Calculated properties

vdW-DF-C09 run on Zn₃Ag₅ (No. 38) (remark: doubtful: the cell and its end members may not have kept one structure) finished: energy of mixing from Zn and Ag in the P63/mmc structure = -76.78 meV/atom